[DFT-r2SCAN] CsIO3 (R3m), (11-20) facet, terminated by O over CsIO, from the bulk band edges: ionization potential (IP) = 6.38 eV
[DFT-HSE06] CsPb(CO3)F (P-6m2), (10-10) facet, terminated by Cs over 2 O, from the bulk band edges: ionization potential (IP) = 4.15 eV